crystal & case & method & remark & activation barrier (from the adsorbed state) [eV] & transition-state energy (relative to the separated reactants) [eV] & reverse barrier (from the adsorbed products) [eV] \\
\hline
hydroxylated α-cristobalite SiO2(101) (single silanols, 4.9 OH/nm²) & reaction O-AlMe(OiPr)* + NH3 → O-AlMe(NH2)* + iPrOH (co-reactant's ligand exchange; following O-H* + AlMe2(OiPr) → O-AlMe(OiPr)* + CH4; the grafted Al is bonded to one O and one OH of the surface), 1.63 nm² cell & HSE06-D3(BJ)//r2SCAN+rVV10 & r2SCAN+rVV10 missed its lab check on barriers & 0.66 & -0.20 & 0.04 \\